Relaxed structures from a DFT study of W on Hf's site near the interface of amorphous HfO2 on monolayer WSe2

They can include metastable forms and reference structures, such as a clean host or a free molecule. Learned potentials proposed many of the starting structures, and made any amorphous part.

A periodic cell (H8Hf49O104Se32W17, charge +1, net moment 1 μB), relaxed in r2SCAN+rVV10:
210
Lattice="13.1978 0 0 0 11.4296 0 0 0 20.1295" pbc="T T T"
Se 6.954 3.497 1.539
Se 8.625 6.388 1.53
Se 1.988 0.643 1.621
Se 5.294 0.672 1.596
Se 8.638 0.655 1.556
Se 11.928 0.654 1.595
Se 0.36 3.5 1.589
Se 3.624 3.472 1.608
Se 10.295 3.495 1.559
Se 1.993 6.372 1.599
Se 5.265 6.367 1.553
Se 11.933 6.36 1.574
Se 0.361 9.227 1.592
Se 10.291 9.24 1.57
Se 3.621 9.266 1.604
Se 6.987 9.256 1.558
W 8.624 2.564 3.212
W 3.635 5.4 3.235
W 6.965 5.418 3.177
W 10.271 5.411 3.209
W 5.305 8.3 3.198
W 8.627 8.288 3.212
W 11.913 8.262 3.247
W 10.271 11.136 3.248
W 6.981 11.153 3.229
W 1.987 2.543 3.283
W 5.314 2.576 3.251
W 11.909 2.555 3.261
W 0.346 5.406 3.257
W 2.007 8.28 3.266
W 0.353 11.119 3.285
W 3.656 11.14 3.28
Se 5.315 6.38 4.822
Se 8.605 6.365 4.847
Se 5.345 0.677 4.926
Se 8.621 0.673 4.902
Se 11.898 0.656 4.938
Se 0.336 3.518 4.939
Se 3.644 3.51 4.918
Se 6.993 3.541 4.864
Se 10.245 3.525 4.897
Se 1.992 6.362 4.906
Se 11.888 6.359 4.917
Se 0.351 9.206 4.939
Se 3.681 9.217 4.921
Se 6.966 9.231 4.874
Se 10.258 9.223 4.91
Se 2.004 0.64 4.957
H 5.866 6.642 7.017
H 2.892 5.748 7.081
O 5.392 3.249 7.324
H 8.504 7.045 7.282
H 0.39 0.361 7.507
O 3.566 6.086 7.69
O 0.147 10.872 7.709
O 0.989 2.092 7.751
O 11.007 2.483 7.857
O 6.174 6.274 7.862
O 8.419 7.719 7.973
W 5.928 1.694 8.203
O 2.843 9.371 8.172
O 4.101 0.974 8.293
O 7.74 1.407 8.375
O 13.131 5.048 8.493
O 1.059 7.674 8.527
Hf 12.738 3.171 8.592
Hf 5 4.741 8.732
O 6.045 11.097 8.85
O 11.962 8.653 8.899
O 10.712 6.395 9.015
Hf 2.407 1.895 9.091
O 3.209 3.784 9.132
Hf 2.99 7.506 9.108
Hf 0.675 9.661 9.099
Hf 10.038 8.26 9.276
O 5.031 8.502 9.331
Hf 4.093 10.427 9.285
Hf 10.047 2.051 9.46
Hf 6.867 7.467 9.459
O 8.817 3.752 9.595
Hf 12.76 6.702 9.552
O 5.866 2.951 9.662
O 9.867 11.271 9.708
O 8.136 9.203 9.828
O 2.137 11.393 9.769
Hf 7.804 11.209 9.879
O 0.879 2.919 10.216
O 6.503 5.477 10.168
O 4.095 6.006 10.196
O 11.83 1.32 10.288
O 11.324 3.618 10.338
Hf 9.951 5.201 10.589
O 1.67 6.253 10.588
O 2.293 9.038 10.599
O 8.807 7.024 10.692
O 13.095 10.571 10.922
O 8.387 1.481 10.992
Hf 7.356 3.351 11.027
Hf 2.392 4.374 10.993
O 3.212 2.095 11.108
O 13.149 8.024 11.184
O 10.505 8.984 11.187
O 4.299 10.754 11.341
O 11.603 6.066 11.384
Hf 11.201 11.082 11.353
O 6.418 7.84 11.561
O 7.077 10.512 11.654
Hf 12.693 2.638 11.825
Hf 1.746 10.998 11.823
Hf 5.251 6.065 11.901
O 8.883 4.356 12.111
Hf 1.742 7.747 12.129
Hf 8.469 8.732 12.057
O 6.313 1.897 12.25
Hf 4.411 1.291 12.433
O 0.909 4.238 12.37
O 3.783 4.678 12.384
O 3.849 7.795 12.419
O 6.364 4.446 12.508
Hf 5.29 9.356 12.597
O 0.793 1.236 12.653
O 11.271 1.234 12.725
Hf 11.721 7.654 12.657
O 9.375 10.664 12.858
Hf 7.653 0.512 13.132
O 1.395 9.501 13.15
O 11.822 3.702 13.343
O 2.977 0.161 13.36
O 9.757 8.027 13.47
O 0.458 7.108 13.599
O 11.917 9.538 13.641
O 5.623 11.292 13.607
O 8.57 2.25 13.741
O 7.159 8.933 13.685
Hf 7.857 4.224 13.943
O 3.714 2.476 13.987
Hf 0.073 5.053 14.139
O 7.989 6.224 14.09
O 11.466 6.19 14.144
O 5.236 6.301 14.056
Hf 10.548 2.408 14.241
Hf 4.274 4.361 14.447
Hf 1.9 1.523 14.479
O 2.665 5.604 14.581
O 4.801 8.995 14.611
O 0.721 3.127 14.832
Hf 10.236 10.048 14.783
O 6.24 3.872 15.065
O 9.621 4.25 15.118
Hf 9.77 6.488 15.147
Hf 6.649 7.537 15.09
Hf 0.346 9.4 15.054
O 7.717 11.348 15.098
O 10.237 0.662 15.273
Hf 3.497 7.288 15.271
O 1.233 11.235 15.443
Hf 5.629 10.732 15.558
O 2.066 8.597 15.78
O 10.175 8.348 15.914
O 11.943 10.315 16.009
O 11.521 2.598 16.089
O 13.172 5.186 16.153
O 7.965 6.836 16.434
O 5.202 7.096 16.405
O 2.307 2.074 16.481
O 4.229 3.987 16.533
O 6.078 1.126 16.63
O 6.683 9.343 16.579
O 8.14 2.859 16.844
O 12.894 8.018 16.819
O 4.018 11.064 16.804
Hf 8.316 0.774 16.934
Hf 0.258 3.215 16.899
Hf 11.413 0.579 17.125
Hf 6.207 3.393 17.07
O 10.229 5.828 17.071
O 2.956 6.58 17.081
O 9.626 10.598 17.114
Hf 10.108 3.721 17.254
Hf 1.956 0.142 17.417
O 0.096 1.186 17.593
Hf 1.688 8.009 17.841
Hf 10.816 8.901 17.782
Hf 12.383 6.118 17.903
O 9.973 1.679 17.978
O 6.462 5.135 18.038
Hf 3.224 3.115 18.099
O 11.913 4.091 18.161
Hf 4.747 6.474 18.235
Hf 8.178 6.431 18.323
O 1.393 9.95 18.322
Hf 5.092 0.499 18.42
O 1.429 3.769 18.372
O 7.328 0.048 18.531
Hf 7.091 9.426 18.547
O 8.88 8.374 18.579
O 5.245 2.575 18.653
O 11.729 10.549 18.691
O 3.128 1.123 18.791
O 9.02 4.571 18.911
O 0.808 6.617 18.882
O 11.276 7.404 18.924
O 6.472 7.491 18.902
O 3.614 8.085 18.921
H 12.664 10.432 18.947
O 3.639 4.968 19.146
O 5.27 10.085 19.149
H 4.114 8.917 19.152
H 2.72 5.286 19.255
H 8.512 3.987 19.491

A periodic cell (H8Hf49O104Se32W17, charge +2), relaxed in r2SCAN+rVV10:
210
Lattice="13.1978 0 0 0 11.4296 0 0 0 20.1295" pbc="T T T"
Se 8.683 6.41 1.531
Se 2.052 0.67 1.641
Se 5.35 0.701 1.612
Se 8.696 0.68 1.557
Se 11.992 0.678 1.598
Se 0.426 3.527 1.605
Se 3.685 3.501 1.631
Se 7.01 3.522 1.551
Se 10.358 3.521 1.562
Se 2.055 6.398 1.624
Se 5.316 6.39 1.568
Se 12.003 6.379 1.595
Se 0.425 9.252 1.605
Se 3.678 9.294 1.623
Se 7.039 9.281 1.562
Se 10.353 9.264 1.573
W 8.688 2.587 3.215
W 7.025 5.448 3.185
W 10.329 5.435 3.216
W 5.365 8.327 3.209
W 8.686 8.313 3.212
W 7.044 11.18 3.236
W 10.33 11.162 3.249
W 2.046 2.568 3.305
W 5.376 2.602 3.269
W 11.97 2.58 3.267
W 0.408 5.429 3.278
W 3.696 5.428 3.26
W 2.067 8.308 3.285
W 11.973 8.288 3.257
W 0.413 11.145 3.297
W 3.717 11.168 3.302
Se 5.383 6.412 4.837
Se 5.416 0.704 4.946
Se 8.686 0.699 4.905
Se 11.952 0.681 4.941
Se 3.705 3.535 4.938
Se 10.306 3.55 4.902
Se 7.065 3.573 4.867
Se 2.047 6.392 4.924
Se 8.668 6.395 4.851
Se 11.943 6.385 4.929
Se 3.746 9.243 4.935
Se 10.314 9.249 4.912
Se 7.031 9.258 4.878
Se 2.06 0.662 4.975
Se 0.39 3.54 4.955
Se 0.406 9.233 4.951
H 2.997 5.695 6.949
H 5.952 6.559 7.004
O 5.522 3.219 7.327
H 8.465 7.066 7.265
H 0.334 0.337 7.477
O 3.571 6.002 7.669
O 0.077 10.861 7.707
O 0.957 2.106 7.754
O 10.976 2.464 7.897
O 6.204 6.217 7.883
O 8.371 7.736 7.96
O 2.87 9.359 8.057
O 4.069 1 8.236
O 7.661 1.394 8.275
W 5.867 1.716 8.256
O 13.106 5.043 8.509
O 1.018 7.673 8.484
Hf 12.701 3.17 8.601
Hf 4.957 4.773 8.773
O 11.911 8.66 8.873
O 10.663 6.398 8.99
Hf 2.964 7.535 8.983
O 5.973 11.217 8.969
Hf 2.363 1.885 9.084
Hf 0.625 9.66 9.094
O 3.247 3.746 9.247
O 5.086 8.581 9.234
Hf 9.99 8.269 9.256
Hf 4.043 10.401 9.272
Hf 6.823 7.481 9.448
Hf 10.046 2.035 9.52
Hf 12.704 6.719 9.509
O 8.787 3.742 9.609
O 2.094 11.358 9.659
O 5.749 2.692 9.774
O 8.088 9.199 9.813
O 9.859 11.259 9.754
Hf 7.802 11.207 9.898
O 4.207 6.191 10.092
O 0.85 2.909 10.231
O 6.456 5.279 10.181
O 11.805 1.316 10.351
O 11.3 3.625 10.362
O 2.351 9.008 10.47
Hf 9.915 5.21 10.57
O 1.703 6.255 10.56
O 8.752 7.009 10.676
O 8.34 1.494 10.937
O 13.13 10.609 10.908
Hf 2.261 4.391 11.019
O 3.09 1.829 11.121
Hf 7.339 3.387 11.07
O 13.144 8.049 11.111
O 10.465 8.963 11.171
O 11.575 6.095 11.347
O 4.241 10.716 11.348
Hf 11.223 11.039 11.421
O 6.38 7.811 11.532
O 7.069 10.506 11.661
Hf 1.794 11.183 11.753
Hf 12.634 2.653 11.863
Hf 5.216 6.055 11.907
Hf 1.742 7.8 12.045
O 8.845 4.365 12.112
Hf 8.443 8.717 12.072
O 6.322 1.909 12.294
O 3.737 4.686 12.311
O 0.84 4.259 12.398
O 3.817 7.789 12.415
Hf 4.429 1.27 12.461
O 6.323 4.449 12.567
Hf 11.708 7.661 12.631
Hf 5.248 9.335 12.608
O 0.779 1.287 12.68
O 11.262 1.223 12.766
O 9.346 10.651 12.871
O 1.444 9.602 13.026
Hf 7.644 0.495 13.166
O 2.982 0.203 13.395
O 11.797 3.709 13.391
O 0.46 7.161 13.533
O 9.755 8.043 13.48
O 11.901 9.623 13.472
O 5.602 11.272 13.604
O 8.556 2.246 13.734
O 7.104 8.892 13.677
O 3.729 2.528 13.953
Hf 7.848 4.223 13.979
O 5.197 6.313 14.036
O 7.985 6.223 14.113
O 11.467 6.218 14.139
Hf 0.058 5.098 14.207
Hf 10.527 2.4 14.275
Hf 1.925 1.604 14.492
Hf 4.285 4.392 14.466
O 2.632 5.595 14.572
O 4.723 8.999 14.616
Hf 0.422 9.576 14.826
Hf 10.253 10.031 14.797
O 0.715 3.179 14.869
O 6.239 3.9 15.105
O 9.607 4.234 15.132
Hf 6.618 7.523 15.122
O 7.674 11.316 15.11
Hf 9.769 6.478 15.18
O 10.171 0.647 15.289
Hf 3.41 7.301 15.272
O 1.292 11.29 15.402
Hf 5.59 10.719 15.572
O 1.867 8.537 15.746
O 10.209 8.327 15.93
O 12.016 10.355 15.857
O 11.498 2.565 16.103
O 13.094 5.2 16.221
O 5.13 7.051 16.384
O 2.321 2.078 16.483
O 4.214 3.999 16.535
O 7.945 6.836 16.455
O 6.047 1.104 16.641
O 6.621 9.308 16.581
O 3.988 11.04 16.819
Hf 8.322 0.725 16.938
O 8.122 2.809 16.851
Hf 0.211 3.213 16.929
Hf 11.408 0.517 17.116
Hf 6.198 3.384 17.097
O 10.187 5.783 17.091
O 2.869 6.609 17.075
O 12.695 7.939 17.124
O 9.678 10.537 17.08
Hf 10.073 3.677 17.285
Hf 1.948 0.137 17.422
O 0.092 1.159 17.569
Hf 1.553 7.977 17.864
Hf 10.799 8.787 17.855
O 9.966 1.618 17.979
O 6.435 5.128 18.045
Hf 3.202 3.116 18.105
Hf 12.309 6.061 18.084
O 11.864 4.008 18.212
Hf 4.688 6.475 18.234
O 1.359 9.938 18.305
Hf 5.071 0.493 18.432
O 1.398 3.74 18.393
Hf 8.157 6.411 18.352
O 7.325 0.001 18.521
O 8.81 8.368 18.592
Hf 7.023 9.393 18.569
O 11.77 10.459 18.635
O 5.217 2.571 18.666
O 3.105 1.119 18.793
H 12.721 10.341 18.84
O 8.974 4.528 18.926
O 6.413 7.463 18.908
O 3.539 8.066 18.923
O 0.788 6.564 18.984
O 3.591 4.974 19.145
O 11.065 7.248 19.061
H 4.013 8.896 19.181
O 5.224 10.09 19.173
H 2.672 5.292 19.273
H 8.469 3.957 19.521

A periodic cell (H8Hf49O104Se32W17, charge +2), relaxed in r2SCAN+rVV10:
210
Lattice="13.1978 0 0 0 11.4296 0 0 0 20.1295" pbc="T T T"
Se 2 0.671 1.635
Se 5.307 0.692 1.594
Se 8.653 0.674 1.565
Se 11.942 0.673 1.607
Se 0.378 3.518 1.61
Se 3.639 3.495 1.637
Se 6.969 3.517 1.559
Se 10.311 3.515 1.575
Se 2.013 6.387 1.626
Se 5.282 6.383 1.573
Se 8.639 6.403 1.553
Se 11.949 6.376 1.592
Se 0.376 9.246 1.606
Se 3.642 9.274 1.617
Se 6.996 9.264 1.572
Se 10.303 9.256 1.583
W 8.642 2.579 3.227
W 6.972 5.439 3.201
W 10.287 5.427 3.23
W 5.32 8.305 3.224
W 8.64 8.308 3.229
W 6.991 11.171 3.231
W 2 2.565 3.312
W 5.33 2.586 3.267
W 11.925 2.572 3.277
W 0.359 5.42 3.278
W 3.667 5.426 3.263
W 2.022 8.304 3.281
W 11.928 8.281 3.262
W 0.367 11.138 3.298
W 3.671 11.157 3.282
W 10.282 11.154 3.26
Se 5.35 0.679 4.921
Se 8.628 0.686 4.912
Se 3.67 3.535 4.946
Se 10.261 3.54 4.912
Se 7.01 3.555 4.876
Se 2.007 6.386 4.914
Se 5.345 6.393 4.881
Se 8.621 6.384 4.866
Se 11.903 6.38 4.935
Se 3.696 9.241 4.935
Se 10.273 9.243 4.924
Se 6.977 9.259 4.884
Se 2.023 0.651 4.97
Se 11.91 0.672 4.95
Se 0.345 3.535 4.961
Se 0.365 9.227 4.953
H 2.957 6.223 6.891
H 8.363 7.465 7.069
O 5.492 3.019 7.328
H 7.307 5.696 7.42
H 0.313 0.339 7.52
O 3.585 6.308 7.641
O 0.922 2.117 7.757
O 0.076 10.863 7.771
O 10.954 2.462 7.874
O 8.267 7.984 7.883
O 6.622 5.91 8.066
O 2.736 9.457 8.241
Hf 4.83 4.744 8.346
O 4.076 1.086 8.42
O 7.72 1.536 8.515
O 13.067 5.075 8.513
W 5.895 1.76 8.593
Hf 12.66 3.198 8.597
O 6.039 11.145 8.622
O 1.069 7.627 8.664
O 10.546 6.416 8.946
O 11.88 8.639 8.868
Hf 2.315 1.95 9.1
O 3.145 3.908 9.074
Hf 0.622 9.643 9.142
Hf 3.036 7.616 9.154
Hf 9.908 8.289 9.219
O 5 8.672 9.222
Hf 4.064 10.543 9.264
Hf 6.726 7.583 9.4
Hf 9.991 2.02 9.47
Hf 12.558 6.728 9.475
O 5.862 3.489 9.614
O 8.731 3.712 9.625
O 9.746 11.272 9.738
O 2.091 0.049 9.808
O 5.004 6.164 9.895
O 8.023 9.23 9.867
Hf 7.674 11.239 9.966
O 0.827 2.923 10.226
O 11.757 1.292 10.319
O 11.273 3.618 10.313
O 5.977 1.338 10.499
Hf 9.823 5.174 10.601
O 8.594 6.946 10.559
O 2.381 6.298 10.697
O 2.247 9.1 10.66
Hf 7.298 3.147 11.036
O 13.024 10.502 10.956
O 3.241 2.256 11.107
Hf 2.399 4.262 11.088
O 0.016 7.806 11.149
O 10.42 8.941 11.134
O 8.455 1.404 11.212
O 11.468 6.096 11.303
O 4.335 10.753 11.298
Hf 11.121 11.058 11.389
O 6.375 7.883 11.518
Hf 12.626 2.625 11.826
O 7.086 10.496 11.753
Hf 1.721 11.002 11.833
Hf 5.147 6.167 11.984
O 8.969 4.144 12.134
O 6.582 4.789 12.09
Hf 8.423 8.681 12.05
Hf 1.764 7.748 12.161
Hf 4.557 1.361 12.338
O 0.877 4.376 12.325
O 3.884 4.643 12.364
O 3.869 7.877 12.444
O 0.797 1.277 12.637
Hf 5.304 9.422 12.622
Hf 11.697 7.61 12.667
O 11.276 1.222 12.756
O 6.437 2.27 12.782
O 9.398 10.611 12.9
O 3.046 0.251 13.228
Hf 7.716 0.542 13.214
O 1.405 9.522 13.165
O 9.709 7.819 13.349
O 11.884 3.7 13.365
O 11.855 9.492 13.623
O 5.662 11.359 13.608
O 0.439 7.201 13.656
O 7.146 8.867 13.702
Hf 7.807 4.114 13.847
O 3.731 2.503 13.947
O 8.644 2.178 13.956
O 7.927 6.118 14.123
O 11.498 6.159 14.139
O 5.184 6.289 14.083
Hf 0.134 5.099 14.188
Hf 10.602 2.434 14.287
Hf 1.942 1.527 14.45
Hf 4.179 4.361 14.526
O 2.585 5.684 14.505
O 4.781 9.038 14.622
O 0.814 3.17 14.823
Hf 10.206 10.097 14.838
O 6.169 3.938 15.011
Hf 0.324 9.369 15.029
O 9.587 4.239 15.084
Hf 9.745 6.42 15.108
Hf 6.659 7.485 15.114
O 7.817 11.241 15.121
O 10.304 0.677 15.329
Hf 3.482 7.331 15.289
O 1.275 11.232 15.396
Hf 5.668 10.716 15.564
O 10.156 8.331 15.85
O 2.05 8.619 15.804
O 11.971 10.31 15.996
O 11.559 2.629 16.111
O 0.011 5.186 16.189
O 7.994 6.82 16.441
O 5.188 7.113 16.415
O 2.34 2.066 16.476
O 6.13 1.12 16.591
O 4.191 4.015 16.555
O 6.685 9.317 16.596
O 12.867 8.004 16.842
O 4.059 11.06 16.79
Hf 8.352 0.781 16.942
O 8.143 2.874 16.872
Hf 0.288 3.206 16.903
Hf 6.213 3.403 17.024
O 10.277 5.802 17.032
O 2.942 6.579 17.071
O 9.662 10.579 17.113
Hf 11.448 0.556 17.163
Hf 10.12 3.727 17.267
Hf 1.985 0.121 17.382
O 0.133 1.17 17.58
Hf 10.835 8.855 17.74
Hf 12.383 6.09 17.939
Hf 1.674 8.007 17.86
O 9.995 1.671 17.983
O 6.454 5.132 18.012
Hf 3.231 3.092 18.127
O 11.927 4.073 18.187
Hf 4.742 6.465 18.24
Hf 8.173 6.432 18.337
O 1.399 9.952 18.32
Hf 5.122 0.495 18.405
O 1.434 3.738 18.399
O 7.352 0.038 18.518
O 5.269 2.573 18.61
O 8.88 8.363 18.565
Hf 7.097 9.416 18.56
O 11.757 10.492 18.679
O 3.154 1.098 18.779
O 9.034 4.587 18.918
O 0.81 6.616 18.91
O 11.249 7.373 18.925
O 6.469 7.477 18.913
O 3.611 8.08 18.917
H 12.694 10.369 18.928
O 3.642 4.961 19.156
H 4.106 8.911 19.157
O 5.279 10.091 19.153
H 2.723 5.275 19.284
H 8.531 3.997 19.497

A periodic cell (H8Hf49O104Se32W17, charge +2), relaxed in r2SCAN+rVV10:
210
Lattice="13.1978 0 0 0 11.4296 0 0 0 20.1295" pbc="T T T"
Se 7.015 3.54 1.546
Se 8.689 6.433 1.528
Se 2.058 0.689 1.64
Se 5.355 0.717 1.612
Se 8.702 0.699 1.557
Se 11.997 0.698 1.598
Se 0.431 3.545 1.599
Se 3.69 3.517 1.627
Se 10.364 3.54 1.559
Se 2.058 6.419 1.612
Se 5.321 6.413 1.562
Se 12.002 6.406 1.58
Se 0.429 9.273 1.602
Se 3.684 9.315 1.62
Se 7.047 9.303 1.562
Se 10.356 9.284 1.571
W 8.693 2.608 3.212
W 7.03 5.467 3.179
W 10.336 5.456 3.21
W 5.37 8.348 3.208
W 8.691 8.334 3.212
W 7.05 11.199 3.237
W 10.336 11.181 3.249
W 2.052 2.588 3.302
W 5.381 2.622 3.266
W 11.975 2.6 3.264
W 3.699 5.447 3.25
W 0.41 5.451 3.266
W 2.071 8.326 3.28
W 11.977 8.308 3.253
W 0.418 11.164 3.296
W 3.722 11.187 3.302
Se 5.385 6.429 4.83
Se 8.672 6.413 4.846
Se 5.421 0.725 4.946
Se 8.692 0.72 4.904
Se 11.959 0.702 4.941
Se 0.395 3.564 4.949
Se 3.709 3.559 4.934
Se 7.07 3.595 4.862
Se 10.312 3.572 4.897
Se 2.051 6.409 4.916
Se 11.949 6.404 4.922
Se 0.412 9.251 4.948
Se 3.748 9.26 4.936
Se 7.035 9.277 4.878
Se 10.32 9.268 4.912
Se 2.065 0.684 4.974
H 2.943 5.736 7.035
H 5.961 6.554 6.992
O 5.528 3.221 7.31
H 8.439 7.061 7.265
H 0.343 0.339 7.495
O 0.972 2.102 7.744
O 3.58 6.066 7.689
O 0.089 10.865 7.74
O 10.981 2.453 7.86
O 6.213 6.21 7.87
O 8.353 7.732 7.959
O 4.062 1.007 8.249
W 5.872 1.718 8.237
O 2.789 9.393 8.157
O 7.669 1.402 8.27
O 13.106 5.035 8.501
O 1.034 7.645 8.537
Hf 12.703 3.164 8.579
Hf 4.961 4.778 8.765
O 11.919 8.628 8.88
O 5.976 11.215 8.93
O 10.656 6.38 8.978
Hf 2.361 1.895 9.096
Hf 2.981 7.535 9.064
Hf 0.633 9.638 9.104
O 3.221 3.803 9.179
Hf 9.982 8.247 9.248
O 5.065 8.622 9.237
Hf 4.037 10.441 9.292
Hf 6.794 7.476 9.448
Hf 10.028 2.028 9.469
Hf 12.692 6.696 9.516
O 8.778 3.715 9.595
O 9.837 11.241 9.703
O 5.749 2.683 9.755
O 8.08 9.187 9.81
O 2.103 11.407 9.772
Hf 7.787 11.194 9.883
O 4.341 6.264 10.075
O 0.828 2.878 10.214
O 6.485 5.232 10.184
O 11.783 1.284 10.319
O 11.29 3.595 10.328
Hf 9.906 5.186 10.557
O 1.836 6.215 10.586
O 2.297 9.032 10.58
O 8.751 6.996 10.655
O 8.339 1.466 10.94
O 13.068 10.53 10.93
O 3.177 2.098 11.118
Hf 7.332 3.368 11.069
Hf 2.305 4.287 11.054
O 13.165 7.959 11.146
O 10.473 8.951 11.163
O 11.555 6.057 11.346
O 4.269 10.748 11.345
Hf 11.17 11.039 11.37
O 6.403 7.811 11.534
O 7.063 10.498 11.652
Hf 12.632 2.588 11.837
Hf 1.721 10.978 11.836
Hf 5.257 6.05 11.924
O 8.838 4.352 12.101
Hf 1.758 7.709 12.109
Hf 8.451 8.698 12.055
O 6.298 1.888 12.279
O 3.768 4.712 12.319
Hf 4.393 1.273 12.435
O 0.843 4.2 12.385
O 3.849 7.79 12.428
O 0.769 1.215 12.649
O 6.326 4.42 12.581
Hf 11.717 7.624 12.643
Hf 5.273 9.343 12.611
O 11.254 1.187 12.757
O 9.359 10.64 12.852
Hf 7.631 0.49 13.146
O 1.382 9.467 13.141
O 11.767 3.678 13.334
O 2.956 0.155 13.364
O 9.747 7.997 13.45
O 0.456 7.038 13.547
O 11.905 9.509 13.622
O 5.599 11.274 13.612
O 8.561 2.236 13.721
O 7.138 8.903 13.669
O 3.688 2.489 13.958
Hf 7.857 4.21 13.98
O 7.982 6.211 14.104
O 11.446 6.176 14.132
O 5.236 6.306 14.055
Hf 0.018 5.029 14.153
Hf 10.527 2.383 14.267
Hf 4.303 4.346 14.447
Hf 1.881 1.522 14.485
O 2.696 5.572 14.58
O 4.789 8.984 14.623
O 0.674 3.101 14.831
Hf 10.231 10.041 14.785
O 6.254 3.875 15.104
O 9.617 4.231 15.129
Hf 6.645 7.532 15.114
Hf 0.338 9.405 15.052
O 7.694 11.331 15.098
Hf 9.759 6.48 15.161
O 10.188 0.648 15.301
Hf 3.49 7.268 15.279
O 1.23 11.225 15.441
Hf 5.61 10.721 15.575
O 2.037 8.566 15.77
O 10.161 8.345 15.907
O 11.934 10.33 15.979
O 11.503 2.578 16.104
O 13.151 5.175 16.157
O 7.962 6.821 16.449
O 5.196 7.071 16.413
O 2.296 2.07 16.472
O 4.233 3.963 16.521
O 6.07 1.113 16.642
O 6.674 9.333 16.587
O 12.861 8.018 16.831
O 4.004 11.054 16.815
Hf 8.31 0.759 16.941
O 8.136 2.842 16.851
Hf 0.242 3.2 16.909
Hf 11.4 0.561 17.147
Hf 6.21 3.391 17.104
O 10.232 5.813 17.07
O 2.948 6.574 17.09
O 9.62 10.579 17.136
Hf 10.1 3.707 17.277
Hf 1.949 0.138 17.422
O 0.087 1.176 17.598
Hf 1.674 8.001 17.843
Hf 10.807 8.878 17.79
Hf 12.372 6.103 17.92
O 9.963 1.665 17.997
Hf 3.218 3.113 18.092
O 6.449 5.134 18.062
O 11.907 4.074 18.174
Hf 8.166 6.427 18.347
Hf 4.736 6.48 18.255
O 1.376 9.944 18.314
Hf 5.086 0.496 18.433
O 1.424 3.768 18.364
O 7.324 0.045 18.543
O 8.872 8.364 18.587
Hf 7.089 9.426 18.563
O 5.234 2.571 18.669
O 11.742 10.518 18.683
O 3.118 1.125 18.788
O 9.012 4.565 18.922
O 0.8 6.612 18.888
O 11.254 7.379 18.936
O 6.464 7.494 18.913
O 3.597 8.091 18.925
H 12.681 10.398 18.924
O 3.634 4.962 19.146
H 4.095 8.922 19.16
O 5.264 10.083 19.156
H 2.714 5.278 19.259
H 8.517 3.987 19.52
